According to PBE, tetragonal SrCaZrRuO6 (I-4) (remark: doubtful: it includes the strain energy of another functional's geometry) has an enthalpy of mixing ΔH_mix from the I4/m end members Sr2ZrRuO6 and Ca2ZrRuO6 of 4.807 meV atom⁻¹.